{"compound": "YZr4Ir5", "space_group": "P4/mmm", "method": "r2SCAN", "closest Zr–Ir contact distance [Å]": 2.76, "closest Y–Ir contact distance [Å]": 3.10}